Computed values

[r²SCAN+rVV10] C30H30Gd2N2O16 (space group P-1): formation energy = -0.65 eV per atom
[r²SCAN+U] K3Ag2CrF9 (space group P-3m1): formation energy = -2.49 eV per atom
[DFT (r2SCAN)] SrPt3Sb2 (space group C2/m): formation energy = -0.73 eV per atom
[DFT (r2SCAN)] LaPd5As (space group P4/mmm): formation energy = -0.64 eV per atom
[DFT (r2SCAN)] Y6Pd5Ga (space group Cmmm): formation energy = -0.84 eV per atom
[DFT (r2SCAN)] Cu9Zn2Ge (space group P4/mmm): formation energy = -0.04 eV per atom
[DFT (r2SCAN)] Nb2Be17 (space group R-3m): formation energy = -0.21 eV per atom
[DFT (r2SCAN)] La2PdAl6Si4 (space group R-3m): formation energy = -0.53 eV per atom
[DFT (r2SCAN)] MgIrIn4 (space group Pmma): formation energy = -0.23 eV per atom
[DFT (r2SCAN)] BaZn2AlGe (space group Imm2): formation energy = -0.38 eV per atom
[DFT (r2SCAN)] Nb2Fe5AlB2 (space group P4/mbm): formation energy = -0.24 eV per atom
[DFT (r2SCAN)] V2FeNi (space group P4/mmm): formation energy = -0.04 eV per atom
[DFT (r2SCAN)] Nb10Si3B3 (space group Fmm2): formation energy = -0.72 eV per atom
[DFT (r2SCAN)] Pu3As2O2 (space group C2/m): formation energy = -2.35 eV per atom
[DFT (r2SCAN)] CrNiAs (space group Pnma): formation energy = -0.34 eV per atom
[DFT (r2SCAN)] Mg6RhIr (space group Pmm2): formation energy = -0.31 eV per atom
[DFT (r2SCAN)] CaMnCoC2 (space group I-4m2): formation energy = -0.06 eV per atom
[DFT (r2SCAN)] Sc2FeCoGa4 (space group Pm): formation energy = -0.45 eV per atom
[DFT (r2SCAN)] Pb2NiUS5 (space group Cmc21): formation energy = -0.97 eV per atom
[DFT (r2SCAN)] SrNiS2 (space group P4/nmm): formation energy = -1.38 eV per atom
[DFT (r2SCAN)] MnAl (space group I41/amd): formation energy = -0.29 eV per atom [experiment: MnAl (phase not stated): formation enthalpy = -43.4 kJ/mol]
[DFT (r2SCAN)] Na2PbPuS4 (space group P2/m): formation energy = -1.42 eV per atom
[r²SCAN+rVV10] In5Cl9 (space group R-3c): formation energy = -1.26 eV per atom
[r²SCAN+U] NiTaO4 (space group P2/c): formation energy = -2.20 eV per atom
[r²SCAN+U] K2CeYO4 (space group P2/m): formation energy = -3.02 eV per atom
[DFT (r2SCAN)] ScNi2Ag (space group P4/mmm): formation energy = -0.23 eV per atom
[DFT (r2SCAN)] Ca8Sb4H2O (space group I4/mmm): formation energy = -1.43 eV per atom
[DFT (r2SCAN)] YRu (space group P63/mmc): formation energy = -0.28 eV per atom
[DFT (r2SCAN)] Ca2MgNpO6 (space group P21/c): formation energy = -3.23 eV per atom
[r²SCAN+U] KBeCrO3 (space group P21/m): formation energy = -2.41 eV per atom
[DFT (r2SCAN)] AgHfVO5 (space group C2/c): formation energy = -2.55 eV per atom
[r²SCAN+rVV10] CsTbGeS4 (space group P21): formation energy = -1.51 eV per atom